Relaxed structures from a DFT study of the reaction Hf-O + HBr → Hf-Br + H-O of one molecule with one Hf-O bond in amorphous HfAl2O5

They can include metastable forms, forms that only their symmetry keeps from distorting, and reference structures, such as a clean host or a free molecule. Many lattices were held, and may come from another functional. Learned potentials proposed many of the starting structures, and made any amorphous part.

A cell of the film with the gas or its products, at a minimum along the reaction's path (28 Al, 1 Br, 1 H, 14 Hf and 70 O atoms), relaxed in r2SCAN+rVV10:
114
Lattice="10.7325 -0.2375 -0.228 -0.2311 10.6139 0.0199 -0.227 0.023 10.953" pbc="T T T"
O 9.429 -0.039 -0.086
Al 8.893 7.19 0.039
Hf 3.806 6.476 0.081
Hf 8.813 2.032 0.333
Al 5.453 3.311 0.493
O 4.348 4.669 0.494
O 10.392 8.335 0.478
O 5.517 9.73 0.545
Hf 0.372 5.466 0.72
O 1.876 6.806 0.673
Al 6.133 8.139 0.829
O 0.134 2.489 1.124
O 7.157 3.32 1.057
Al 4.529 0.213 1.193
O 7.824 8.109 1.279
O 4.896 1.921 1.405
O 9.402 5.976 1.408
O 2.73 9.943 1.378
Al 8.005 4.806 1.565
O 4.892 7.204 1.63
Hf 9.454 9.723 1.731
O 8.572 0.912 2.08
Al 1.12 1.826 2.385
O 0.697 0.105 2.519
O 1.104 4.689 2.556
O 6.916 5.842 2.568
O 8.928 3.679 2.731
O 2.768 1.739 2.917
O 4.739 0.094 3.1
Al 4.605 2.066 3.233
Al 8.093 2.145 3.248
Al 7.878 7.294 3.158
Al 5.287 6.472 3.293
O 9.2 8.508 3.341
O 4.37 3.957 3.393
Al 10.535 3.852 3.502
Al 2.716 4.719 3.499
O 3.427 6.342 3.586
O 6.239 8.127 3.616
Hf 2.34 10.315 3.62
O 6.426 2.112 3.756
O 0.168 2.381 3.755
O 1.284 8.624 3.955
Al 5.229 9.467 4.185
O 8.771 6.363 4.466
O 3.633 8.903 4.619
Al 2.574 7.446 4.717
O 8.689 1.522 4.809
Hf 10.43 7.76 4.849
Al 10.509 1.2 4.927
O 1.918 4.028 4.935
O 1.039 6.446 4.859
Al 5.295 3.993 4.994
O 5.604 5.82 5.027
O 1.8 0.795 5.234
O 4.476 2.2 5.162
O 10.033 4.138 5.195
O 10.145 10.041 5.288
H 9.204 9.937 5.564
O 6.977 3.716 5.731
O 5.774 10.246 5.707
Hf 6.797 1.599 5.86
Hf 8.435 5.133 6.083
Al 0.767 5.187 6.061
Br 8.014 8.471 6.236
Hf 2.787 2.716 6.32
O 3.202 6.859 6.393
O 4.268 4.249 6.499
O 10.289 6.279 6.642
Al 4.833 6.085 6.681
O 1.147 8.669 6.699
O 0.126 1.898 6.847
Al 5.453 9.27 7.175
O 8.214 1.084 7.335
Hf 0.826 10.586 7.285
O 1.438 4.315 7.377
O 5.687 7.545 7.381
O 2.71 1.085 7.535
O 5.68 2.066 7.533
Al 9.538 2.239 7.661
O 8.969 3.884 7.817
O 8.034 6.119 7.932
O 3.881 9.302 7.957
Hf 2.526 7.845 8.082
O 9.899 9.635 8.091
Al 5.002 3.655 8.201
O 5.574 5.312 8.222
Hf 9.744 7.543 8.199
O 3.289 3.144 8.569
O 6.132 10.069 8.652
Al 2.206 4.501 8.901
Al 6.521 6.709 8.902
Hf 8.248 10.335 9.044
O 2.994 6.054 9.053
Al 5.865 1.356 9.154
O 0.846 7.871 9.199
Al 2.863 1.227 9.308
O 10.045 1.749 9.26
Al 8.59 4.921 9.302
O 1.497 10.347 9.329
O 8.14 8.241 9.465
Al 4.647 9.39 9.726
O 5.528 3.018 9.774
O 9.814 6.199 9.825
O 4.398 0.563 9.883
O 7.423 1.335 9.891
O 5.456 7.64 10.091
O 1.053 4.321 10.223
O 3.145 8.435 10.165
O 7.378 5.87 10.393
Al 0.611 2.605 10.489
O 2.119 1.887 10.704
O 9.151 3.937 10.702
Hf 1.324 9.029 10.919

A cell of the film after the reaction (28 Al, 1 Br, 1 H, 14 Hf and 70 O atoms), relaxed in r2SCAN+rVV10:
114
Lattice="10.7325 -0.2375 -0.228 -0.2311 10.6139 0.0199 -0.227 0.023 10.953" pbc="T T T"
O 9.328 3.944 -0.18
O 9.429 -0.054 -0.096
Al 8.914 7.213 0.032
Hf 3.821 6.479 0.075
Hf 8.828 2.005 0.322
Al 5.454 3.3 0.506
O 4.375 4.679 0.498
O 10.403 8.346 0.473
O 5.529 9.739 0.534
Hf 0.389 5.509 0.745
O 1.899 6.818 0.694
Al 6.146 8.148 0.823
O 7.153 3.26 1.113
Al 4.539 0.2 1.211
O 0.134 2.459 1.155
O 7.838 8.126 1.261
O 4.865 1.917 1.402
Al 8.034 4.803 1.449
O 9.418 6.02 1.419
O 2.746 9.939 1.371
O 4.897 7.223 1.621
Hf 9.453 9.723 1.736
O 8.543 0.915 2.073
Al 1.102 1.793 2.432
O 0.701 0.074 2.539
O 6.931 5.824 2.511
O 1.093 4.676 2.571
O 8.941 3.696 2.698
O 2.755 1.717 2.944
O 4.769 0.093 3.108
Al 7.986 2.221 3.148
Al 7.915 7.249 3.118
Al 4.564 2.074 3.229
Al 5.308 6.472 3.266
O 9.231 8.473 3.322
O 4.324 3.941 3.399
Al 10.518 3.832 3.5
Al 2.697 4.72 3.516
O 3.437 6.329 3.569
O 6.278 8.113 3.59
O 6.355 2.247 3.745
Hf 2.361 10.294 3.662
O 0.169 2.353 3.814
O 1.31 8.592 3.972
Al 5.26 9.443 4.168
O 8.784 6.334 4.457
O 3.675 8.86 4.602
O 8.548 1.56 4.739
Al 2.596 7.42 4.71
Hf 10.449 7.728 4.84
O 1.052 6.412 4.863
Al 10.278 1.266 4.954
O 1.925 4.009 4.959
Al 5.32 3.987 4.957
O 5.618 5.817 4.996
O 4.503 2.18 5.187
O 10.024 4.102 5.203
O 10.158 10.098 5.23
O 1.978 0.693 5.299
H 9.236 9.893 5.53
O 5.785 10.238 5.692
O 6.977 3.728 5.77
Hf 6.73 1.618 5.85
Al 0.766 5.149 6.066
Hf 8.439 5.133 6.092
Br 8.044 8.469 6.207
Hf 2.828 2.717 6.328
O 3.207 6.857 6.394
O 4.294 4.255 6.482
O 10.291 6.25 6.643
Al 4.847 6.085 6.661
O 1.089 8.649 6.719
O 0.066 1.891 6.83
Hf 1.061 -0.006 7.217
Al 5.438 9.272 7.157
O 8.196 1.101 7.321
O 1.419 4.292 7.4
O 5.703 7.554 7.354
O 5.653 2.072 7.546
O 2.653 1.148 7.591
Al 9.517 2.245 7.693
O 8.965 3.891 7.847
O 8.042 6.128 7.942
O 3.865 9.31 7.937
Hf 2.518 7.844 8.082
O 9.896 9.653 8.068
Al 5.013 3.677 8.216
O 5.576 5.334 8.224
Hf 9.767 7.55 8.181
O 3.316 3.185 8.588
O 6.126 10.062 8.636
Al 2.196 4.503 8.916
Al 6.533 6.726 8.893
Hf 8.239 10.322 9.028
O 2.981 6.06 9.059
Al 5.863 1.367 9.158
O 0.85 7.866 9.214
Al 2.847 1.215 9.343
O 10.038 1.789 9.298
Al 8.596 4.93 9.318
O 1.487 10.345 9.337
O 8.145 8.235 9.448
Al 4.65 9.397 9.716
O 5.568 3.037 9.786
O 9.819 6.202 9.829
O 4.402 0.569 9.872
O 7.427 1.321 9.88
O 5.468 7.648 10.082
O 3.154 8.436 10.152
O 1.042 4.335 10.254
O 7.383 5.866 10.422
Al 0.622 2.617 10.527
O 2.131 1.906 10.727
Hf 1.337 9.044 10.923

A cell of the film after the gas was taken out (28 Al, 14 Hf and 70 O atoms), relaxed in r2SCAN+rVV10:
112
Lattice="10.7325 -0.2375 -0.228 -0.2311 10.6139 0.0199 -0.227 0.023 10.953" pbc="T T T"
O 9.463 -0.042 -0.132
Hf 1.579 8.987 -0.004
Hf 3.822 6.47 0.072
Al 8.899 7.173 0.051
Hf 8.839 2.004 0.313
O 10.395 8.325 0.443
Al 5.492 3.324 0.501
O 4.404 4.689 0.518
O 5.545 9.751 0.511
O 1.904 6.787 0.71
Hf 0.396 5.444 0.765
Al 6.164 8.152 0.769
O 0.146 2.435 1.146
Al 4.568 0.203 1.221
O 7.187 3.296 1.164
O 7.836 8.133 1.244
O 4.885 1.93 1.384
O 9.427 5.977 1.421
O 2.787 9.927 1.369
Al 8.077 4.793 1.648
O 4.954 7.207 1.6
Hf 9.444 9.705 1.687
O 8.505 0.915 2.043
O 0.702 0.026 2.491
Al 1.065 1.752 2.454
O 1.079 4.63 2.594
O 6.995 5.859 2.619
O 8.994 3.669 2.782
O 2.734 1.699 2.922
O 4.816 0.132 3.11
Al 7.938 2.23 3.122
Al 4.523 2.104 3.211
Al 5.305 6.501 3.269
Al 7.863 7.343 3.257
O 9.262 8.453 3.265
O 4.235 3.941 3.415
Al 2.654 4.771 3.554
O 3.447 6.363 3.589
O 6.256 8.147 3.623
O 6.312 2.455 3.742
Hf 2.381 10.289 3.654
Al -0.126 3.944 3.842
O 0.094 2.198 3.866
O 1.347 8.587 3.925
Al 5.275 9.484 4.191
O 3.697 8.9 4.619
O 8.423 1.461 4.681
O 8.597 6.692 4.793
Al 2.621 7.457 4.756
Al 10.094 0.985 4.923
O 1.805 3.982 4.935
Al 5.356 3.961 4.894
O 5.66 5.793 4.946
O 1.101 6.463 4.92
Hf -0.255 8.117 5.08
O 4.5 2.132 5.185
O 9.973 4.223 5.201
O 2.045 0.65 5.301
O 10.154 9.888 5.273
O 5.907 10.206 5.696
O 6.983 3.731 5.823
Hf 6.694 1.632 5.862
Al 0.714 5.23 6.1
Hf 8.398 5.166 6.129
Hf 2.819 2.732 6.311
O 4.308 4.263 6.415
O 3.323 6.899 6.416
Al 4.941 6.112 6.599
O -0.04 1.827 6.721
O 10.308 6.347 6.661
O 1.242 8.651 6.699
Al 5.525 9.258 7.143
Hf 0.78 10.58 7.136
O 5.97 7.587 7.198
O 8.159 1.13 7.325
O 1.374 4.317 7.396
O 5.623 2.083 7.547
O 2.519 1.215 7.607
Al 9.514 2.255 7.644
O 8.962 3.906 7.86
O 8.106 6.188 7.919
O 3.964 9.259 7.936
O 9.753 9.518 7.876
Hf 2.555 7.854 8.09
Al 5.02 3.725 8.182
O 5.614 5.389 8.161
Hf 9.81 7.506 8.255
O 3.337 3.243 8.527
O 6.182 10.061 8.622
Al 2.194 4.508 8.896
Al 6.602 6.781 8.854
Hf 8.251 10.339 9.008
O 2.993 6.056 9.069
Al 5.857 1.41 9.157
O 10.067 1.75 9.232
O 0.884 7.819 9.24
Al 2.796 1.106 9.329
Al 8.601 4.918 9.339
O 1.442 10.262 9.302
O 8.141 8.237 9.446
Al 4.681 9.402 9.697
O 4.403 0.566 9.814
O 5.599 3.093 9.771
O 7.413 1.321 9.898
O 9.834 6.172 9.868
O 5.484 7.668 10.025
O 3.176 8.444 10.161
O 1.069 4.305 10.256
O 7.386 5.884 10.358
Al 0.627 2.586 10.503
O 2.126 1.853 10.695
O 9.151 3.926 10.742

A cell of the film after the reaction (28 Al, 1 Br, 1 H, 14 Hf and 70 O atoms), relaxed in r2SCAN+rVV10:
114
Lattice="10.7325 -0.2375 -0.228 -0.2311 10.6139 0.0199 -0.227 0.023 10.953" pbc="T T T"
O 9.341 3.921 -0.155
O 9.512 0.004 0.027
Hf 3.841 6.53 0.061
Al 9.112 7.202 0.102
O 4.598 4.749 0.24
Al 5.63 3.358 0.311
Hf 8.83 2.009 0.379
O 5.658 9.762 0.428
Al 6.282 8.159 0.724
O -0.156 8.672 0.671
Hf 0.429 5.239 0.772
O 2.015 6.36 0.758
Al 4.714 0.298 1
O 0.239 2.48 1.136
O 7.219 3.298 1.147
O 4.837 2.043 1.208
O 7.966 8.15 1.243
O 2.898 10.004 1.172
Al 8.105 4.864 1.507
O 9.556 5.997 1.465
O 5.007 7.283 1.554
Hf 9.56 9.68 1.759
O 8.623 0.96 2.144
O 0.807 0.109 2.438
Al 1.077 1.849 2.549
O 7.024 5.888 2.55
O 1.081 4.516 2.663
O 8.983 3.724 2.768
O 4.933 0.208 2.933
O 2.769 1.68 2.938
Al 4.557 2.183 3.079
Al 7.949 2.286 3.124
Hf 2.5 10.119 3.145
Al 5.313 6.593 3.208
Al 7.922 7.322 3.236
O 4.274 3.999 3.257
O 9.21 8.563 3.401
Al 2.684 4.748 3.492
O 3.427 6.333 3.472
O 6.32 2.524 3.649
Al 10.531 3.787 3.63
O 6.364 8.18 3.563
O 0.123 2.286 3.967
O 1.384 8.672 3.969
Al 5.361 9.53 4.036
O 3.813 8.76 4.155
Al 2.626 7.434 4.606
O 8.321 1.498 4.716
O 8.662 6.598 4.74
Al 5.375 4.084 4.794
Al 9.989 1.061 4.917
O 5.617 5.874 4.872
O 1.059 6.522 4.9
O 1.981 4.048 4.993
Hf 10.378 7.959 4.982
O 4.578 2.401 5.093
O 10.045 4.2 5.274
O -0.133 10.408 5.283
O 5.891 10.248 5.601
Br 3.014 0.376 5.676
Hf 6.517 1.738 5.774
O 6.984 3.813 5.822
H 1.9 9.172 6.014
Al 0.772 5.306 6.124
Hf 8.477 5.209 6.185
O 3.381 7.051 6.326
Hf 2.909 2.996 6.444
O 4.382 4.409 6.491
O 10.233 1.459 6.615
Al 4.995 6.224 6.573
O 1.295 8.682 6.621
O 9.431 8.77 6.681
O 10.391 6.267 6.757
O 6.166 7.579 7.093
Al 5.732 9.245 7.069
Hf 0.683 0.028 7.284
O 5.298 2.059 7.444
O 1.583 4.452 7.388
O 7.738 1.376 7.591
O 1.827 1.76 7.732
Al 9.235 2.301 7.756
O 8.975 3.981 7.922
O 4.207 9.136 7.901
O 8.164 6.219 8.001
Hf 2.64 7.943 8.114
Al 5.106 3.81 8.193
O 5.633 5.495 8.195
Hf 9.815 7.589 8.24
O 2.04 10.134 8.619
O 6.294 10.057 8.572
O 3.445 3.243 8.727
O 10.265 9.812 8.805
Al 6.099 1.397 8.927
Al 6.664 6.819 8.873
Al 2.925 1.23 9.046
Al 2.254 4.541 8.973
O 2.998 6.12 9.056
O 0.934 7.943 9.208
Hf 8.299 10.353 9.209
O 9.801 1.776 9.336
Al 8.657 4.986 9.395
O 8.223 8.276 9.502
O 5.961 3.122 9.594
Al 4.765 9.429 9.64
O 4.497 0.659 9.722
O 9.962 6.147 9.912
O 5.551 7.712 9.989
O 7.301 1.107 10.187
O 1.126 4.036 10.216
O 3.174 8.535 10.166
O 1.772 1.127 10.426
Al 0.578 2.369 10.428
O 7.478 5.931 10.469
Hf 1.284 9.533 10.512

A cell of the film after the reaction (28 Al, 1 Br, 1 H, 14 Hf and 70 O atoms), relaxed in r2SCAN+rVV10:
114
Lattice="10.7023 0.4296 -0.0878 0.433 10.5513 0.0569 -0.091 0.0595 11.0292" pbc="T T T"
O 1.083 9.034 0.057
O 6.961 6.758 0.178
O 2.125 4.612 0.42
Al 9.449 4.603 0.361
Al 3.591 5.884 0.609
O 0.09 1.062 0.66
O 5.546 2.196 0.733
O 7.836 4 0.706
O 9.98 6.26 0.736
O 4.34 7.614 0.884
O 9.692 9.573 1.24
Al 4.008 1.311 1.251
O 2.504 2.156 1.319
Al 6.006 7.666 1.398
O 6.764 9.311 1.369
O 0.143 3.471 1.506
O 1.119 7.204 1.783
O 2.819 9.782 1.755
Al 7.14 2.94 2.032
Al 10.425 2.302 2.238
Al 8.291 9.154 2.242
O 3.605 5.302 2.303
Hf 0.931 9.204 2.284
O 8.684 2.156 2.508
Hf 2.104 3.827 2.519
O 8.412 7.423 2.603
O 4.435 0.45 2.654
O 6.585 4.469 2.779
Hf 10.351 6.633 2.755
O 5.892 6.874 2.988
Al 4.908 4.57 3.217
O 0.001 0.317 3.343
Al 7.48 5.989 3.294
O 6.444 1.946 3.44
O 3.968 3.076 3.444
O 9.192 5.071 3.392
Al 3.602 9.937 3.43
O 0.898 2.564 3.634
O 8.379 10.029 3.726
O 1.148 5.196 3.818
O 2.126 9.046 3.942
Al 4.771 1.539 4.002
O 10.603 8.294 4.026
Al 8.043 1.361 4.064
O 4.781 8.874 4.185
O 2.828 0.774 4.538
Al 1.109 1.087 4.522
Al 4.753 7.077 4.493
O 4.985 5.281 4.793
O 2.956 6.733 4.945
O 7.793 6.128 5.012
Al 9.481 9.451 5.092
O 8.464 2.828 5.163
Al 1.553 7.965 5.178
O 5.348 0.615 5.431
Hf 9.093 4.641 5.416
Al 1.787 5.313 5.483
O 8.808 0.558 5.552
Al 5.754 9.34 5.606
O 5.854 7.552 5.909
O 2.781 3.933 6.067
O 0.56 1.403 6.237
O 0.33 4.17 6.291
O 8.661 8.422 6.314
O 0.392 9.051 6.265
H 3.217 1.156 6.55
Hf 4.733 4.573 6.61
O 1.205 6.689 6.57
Al 7.365 6.749 6.627
Br 3.318 9.059 6.669
Al 8.958 1.781 6.786
Al 1.565 2.886 6.876
O 6.745 4.913 6.946
O 5.291 2.76 7.065
O 9.18 6.163 7.147
Al 5.816 0.978 7.19
O 6.172 9.71 7.289
O 2.788 1.418 7.397
O 8.912 3.489 7.502
Hf 10.222 7.949 7.511
O 7.394 1.611 7.583
Al 7.026 3.367 7.822
Hf 1.333 10.417 7.768
O 3.868 5.653 8.014
O 6.889 7.175 8.318
O 9.884 0.855 8.412
Hf 10.131 4.803 8.415
Hf 2.612 7.047 8.406
Al 5.826 8.554 8.535
O 1.157 3.154 8.568
O 1.125 8.536 8.614
O 5.199 0.903 8.937
O 0.628 6.029 8.98
Al 3.474 1.101 9.153
O 4.181 8.379 9.194
O 6.362 3.744 9.429
O 1.972 0.192 9.453
O 9.472 8.249 9.532
O 8.476 5.593 9.759
Al 7.878 7.405 9.804
O 6.937 9.068 9.827
O 3.38 2.68 9.923
O 10.113 3.741 10.113
Al 4.931 3.351 10.384
O 2.465 6.989 10.457
Hf 10.09 10.894 10.538
Al 6.814 5.105 10.59
O 7.863 1.016 10.733
Hf 1.349 2.915 10.706
Hf 0.401 7.111 10.794
Hf 6.558 10.725 10.756
Hf 3.095 9.093 10.92
O 4.92 5.002 11.003
O 4.431 10.72 11.008

A cell of the film after the gas was taken out (28 Al, 14 Hf and 70 O atoms), relaxed in r2SCAN+rVV10:
112
Lattice="10.7023 0.4296 -0.0878 0.433 10.5513 0.0569 -0.091 0.0595 11.0292" pbc="T T T"
O 1.362 8.981 0.069
O 6.951 6.74 0.179
O 4.59 10.229 0.219
Al 9.445 4.661 0.292
O 0.201 1.095 0.431
O 2.067 4.593 0.396
Al 3.586 5.739 0.533
O 5.24 1.85 0.622
O 9.995 6.293 0.715
O 7.842 4.096 0.759
O 4.316 7.464 0.761
O 9.954 9.373 1.148
O 2.522 2.166 1.302
Al 5.968 7.691 1.322
O 6.857 9.284 1.334
Al 3.751 0.894 1.477
O 0.143 3.461 1.505
O 1.273 7.027 1.697
Al 10.599 2.16 2.087
Al 8.446 9.235 2.101
O 3 10 2.106
O 3.657 5.03 2.245
Al 7.468 3.271 2.269
Hf 1.277 9.007 2.28
Hf 2.003 3.787 2.454
O 8.938 2.321 2.612
Hf 10.376 6.692 2.712
O 8.503 7.557 2.652
O 5.87 6.877 2.867
O 6.594 1.9 2.952
O 6.687 4.64 3.041
O 0.075 0.111 3.088
O 4.017 0.943 3.278
Al 7.503 6.241 3.331
Al 5.005 5.208 3.373
O 9.194 5.262 3.541
O 0.974 2.354 3.647
O 8.488 10.164 3.575
O 1.194 5.219 3.77
O 2.651 8.264 3.908
O 10.748 8.445 3.913
Al 3.554 9.992 3.899
Al 8.035 1.413 3.974
Al 5.285 1.837 4.083
O 4.697 3.5 4.33
O 5.017 9.176 4.554
Al 0.47 0.953 4.668
O 4.369 5.966 4.903
Al 9.549 9.6 4.923
O 7.974 2.909 5.003
O 7.563 6.336 5.061
O 9.326 0.847 5.221
O 2.27 10.444 5.201
O 6.118 0.757 5.291
Al 4.332 7.7 5.279
Al 1.525 8.07 5.27
Hf 8.658 4.619 5.458
Al 1.233 4.987 5.49
Al 6.472 9.438 5.647
O 2.495 3.862 5.976
O 8.317 8.955 6.067
Hf 4.547 4.346 6.231
O 10.631 4.552 6.152
O 10.968 9.406 6.171
O 1.132 6.567 6.287
O 5.777 7.71 6.385
O 0.352 1.517 6.46
O 2.985 8.195 6.459
O 6.686 4.787 6.772
Al 7.123 6.562 6.76
Al 9.226 1.661 6.988
Al 1.593 2.714 6.967
O 5.32 2.699 7.067
O 9.011 6.364 7.141
Al 5.902 1.018 7.19
O 5.815 9.918 7.245
O 2.724 1.362 7.264
Hf 1.735 10.256 7.416
O 8.81 3.471 7.463
Hf 10.135 8.039 7.543
O 7.539 1.484 7.585
O 3.799 5.443 7.716
Al 6.98 3.276 7.799
Hf 2.588 6.885 8.119
Al 5.742 8.455 8.23
O 10.135 0.668 8.316
Hf 10.014 4.844 8.354
O 6.813 7.029 8.43
O 1.115 3.335 8.524
O 1.19 8.461 8.485
Al 3.479 1.209 8.837
O 0.481 6.104 8.813
O 4.104 8.164 8.854
O 5.217 1.06 9.014
O 2.717 10.499 9.26
O 6.408 3.636 9.447
O 9.438 8.352 9.517
O 6.717 9.064 9.681
O 3.279 2.666 9.791
O 8.471 5.605 9.757
Al 7.787 7.489 9.829
O 10.108 3.791 10.065
O 2.481 6.807 10.257
Al 4.905 3.137 10.377
Hf 10.241 10.756 10.421
Al 6.755 5.079 10.55
Hf 1.351 2.909 10.626
Hf 3.268 8.891 10.556
O 7.997 0.75 10.707
Hf 0.487 7.098 10.752
Hf 6.521 10.76 10.759
O 4.913 4.855 10.937

A cell of the film with the gas or its products, at a minimum along the reaction's path (28 Al, 1 Br, 1 H, 14 Hf and 70 O atoms), relaxed in r2SCAN+rVV10:
114
Lattice="10.7023 0.4296 -0.0878 0.433 10.5513 0.0569 -0.091 0.0595 11.0292" pbc="T T T"
O 6.981 6.778 0.089
O 1.819 4.639 0.235
Al 9.47 4.562 0.419
Al 3.7 5.969 0.401
O 0.24 1.139 0.616
O 7.842 4.066 0.72
O 9.895 6.253 0.68
O 4.423 7.661 0.751
O 5.763 1.989 0.885
O 2.635 2.289 1.163
O 9.759 9.609 1.226
Al 4.111 1.377 1.262
Al 6.078 7.769 1.271
O 6.825 9.405 1.351
O 10.657 3.992 1.688
O 1.136 6.962 1.727
O 2.79 9.626 1.774
Al 7.111 2.836 1.866
O 3.534 5.308 2.027
O 8.679 1.93 2.124
Al 8.355 9.166 2.193
Al 10.44 2.235 2.262
Hf 0.952 8.928 2.326
Hf 2.077 3.841 2.365
O 8.377 7.415 2.493
O 6.513 4.561 2.683
Hf 10.325 6.572 2.738
O 4.258 0.496 2.756
O 5.839 7.047 2.906
Al 4.811 4.746 3.066
Al 7.374 6.109 3.196
O 0.044 0.111 3.325
O 6.626 1.748 3.325
O 4.079 3.144 3.291
Al 3.624 9.705 3.378
O 1.258 2.334 3.454
O 8.511 9.977 3.701
Al 8.295 1.222 3.826
O 8.941 5.391 3.826
O 10.531 8.284 3.849
O 2.373 8.368 3.822
Al 4.954 1.675 3.872
O 1.148 5.11 3.868
O 9.559 2.573 4.301
Al 1.01 1.01 4.54
O 4.815 8.968 4.543
O 4.485 5.566 4.591
O 2.528 0.163 4.676
Al 5.117 7.261 4.687
O 6.912 6.606 5.096
Al 9.472 9.429 5.121
Br 6.77 3.499 5.223
Hf 9.349 4.145 5.329
H 6.719 5.644 5.29
Al 1.768 8.212 5.423
O 4.801 1.191 5.527
O 8.705 0.607 5.611
Al 1.606 5.002 5.55
Al 4.301 10.129 5.876
O 2.846 3.857 6.104
O 0.368 9 6.211
O 0.748 1.298 6.281
O 0.401 3.974 6.34
O 1.611 6.627 6.305
O 8.772 8.291 6.333
O 4.522 6.984 6.533
Hf 4.663 4.876 6.561
O 2.923 9.028 6.633
Al 7.646 6.762 6.813
O 9.256 5.981 6.91
Al 1.875 2.585 6.981
O 5.648 9.895 7.04
Al 5.437 1.201 7.224
Al 8.797 1.362 7.188
O 6.631 5.201 7.249
O 8.883 3.255 7.295
O 2.917 1.094 7.51
Hf 10.41 7.813 7.522
O 7.123 1.621 7.57
O 5.039 3.08 7.582
Hf 1.6 10.302 7.715
Al 6.941 3.444 7.81
Hf 3.146 7.245 8.077
O 6.935 7.538 8.176
O 3.778 5.283 8.349
O 9.943 0.597 8.36
Hf 10.071 4.651 8.361
O 1.093 2.962 8.522
O 1.361 8.324 8.474
Al 5.92 8.958 8.469
O 0.525 5.834 8.806
O 5.191 0.775 8.988
O 4.262 8.607 9.074
Al 3.474 1.005 9.29
Al 4.612 3.899 9.346
O 9.592 8.142 9.417
O 6.436 3.705 9.469
O 1.866 0.167 9.579
O 8.406 5.608 9.553
Al 7.893 7.472 9.731
O 3.367 2.699 9.785
O 7.039 9.183 9.834
O 10.104 3.746 10.139
O 2.605 6.964 10.251
O 8.047 1.016 10.462
Hf 1.376 2.82 10.573
Al 6.8 5.071 10.555
Hf 10.266 10.847 10.573
Hf 6.244 0.368 10.711
O 4.9 5.054 10.74
Hf 0.558 6.817 10.688
Hf 3.077 9.073 10.889
O 4.401 10.745 11.049
O 1.006 8.871 11.067

A cell of the film after the gas was taken out (28 Al, 14 Hf and 70 O atoms), relaxed in r2SCAN+rVV10:
112
Lattice="10.7023 0.4296 -0.0878 0.433 10.5513 0.0569 -0.091 0.0595 11.0292" pbc="T T T"
O 6.963 6.775 0.032
O 2.015 4.638 0.252
Al 9.49 4.575 0.327
Al 3.651 5.842 0.377
O 5.45 2.032 0.531
O 0.191 1.052 0.575
O 9.937 6.229 0.724
O 4.42 7.573 0.691
O 7.859 4.089 0.797
Al 3.97 1.202 1.156
O 2.544 2.192 1.242
Al 6.059 7.7 1.266
O 6.807 9.364 1.3
O 9.742 9.655 1.259
O 10.83 3.895 1.452
O 1.132 7.015 1.725
O 2.836 9.623 1.709
O 3.562 5.332 2.083
Al 10.608 2.208 2.184
Al 8.322 9.242 2.231
Al 7.405 3.188 2.278
Hf 0.966 8.99 2.275
Hf 2.134 3.867 2.413
O 8.357 7.49 2.505
O 8.899 2.255 2.608
O 4.305 0.462 2.679
Hf 10.315 6.642 2.761
O 5.786 6.957 2.873
O 6.623 4.617 3.025
Al 4.86 4.844 3.144
O 6.549 1.886 3.157
O 0.178 0.173 3.293
O 4.059 3.208 3.342
Al 3.662 9.659 3.331
Al 7.387 6.276 3.395
O 1.108 2.457 3.57
O 8.421 10.109 3.737
Al 4.925 1.699 3.789
O 1.161 5.173 3.81
O 2.349 8.418 3.784
O 10.503 8.39 3.83
O 8.989 5.475 3.866
Al 8.098 1.362 4.034
Al 1.128 1.027 4.542
O 4.818 8.9 4.5
O 2.642 0.21 4.615
O 4.527 5.552 4.702
Al 5.217 7.224 4.814
O 8.037 2.883 4.972
Al 9.582 9.543 5.045
O 6.996 6.888 5.066
O 4.966 1.035 5.393
Al 1.795 8.171 5.386
O 9.049 0.712 5.495
Al 1.378 4.932 5.542
Hf 8.668 4.509 5.618
Al 4.362 10.071 5.812
O 2.7 3.865 6.096
O 10.715 4.509 6.161
O 0.443 9.001 6.196
O 0.808 1.338 6.264
O 1.566 6.603 6.278
O 8.81 8.577 6.371
Hf 4.646 4.784 6.617
O 4.65 7.021 6.609
Al 7.725 7.172 6.617
O 2.949 9.012 6.565
O 6.849 4.79 6.698
Al 1.983 2.529 7.025
O 9.175 6.222 7.043
Al 5.524 1.12 7.121
Al 8.926 1.457 7.084
O 5.64 9.838 7.068
O 5.194 2.938 7.197
O 7.225 1.471 7.43
O 2.98 1.051 7.466
O 8.835 3.272 7.499
Hf 10.433 7.909 7.545
Al 6.936 3.269 7.745
Hf 1.634 10.275 7.667
Hf 3.118 7.17 8.009
O 6.91 7.331 8.131
O 9.972 0.602 8.311
Hf 10.123 4.683 8.302
O 3.701 5.311 8.261
Al 5.847 8.731 8.375
O 1.149 3.036 8.486
O 1.376 8.349 8.486
O 0.514 5.899 8.824
O 5.242 0.963 8.963
O 4.229 8.538 9.045
Al 3.491 0.927 9.228
O 6.468 3.685 9.403
O 9.57 8.204 9.457
O 8.45 5.577 9.644
O 2.315 10.665 9.575
Al 7.902 7.433 9.69
O 6.984 9.141 9.68
O 3.338 2.595 9.829
O 10.126 3.727 10.063
Al 4.941 3.246 10.228
O 2.577 6.924 10.241
Al 6.84 5.073 10.54
Hf 10.226 10.794 10.495
O 8.009 0.987 10.566
Hf 1.373 2.856 10.605
Hf 0.549 6.851 10.701
Hf 6.651 10.816 10.706
Hf 3.069 8.968 10.82
O 4.977 4.896 10.926
O 4.413 10.588 10.938
O 0.98 8.876 11.049
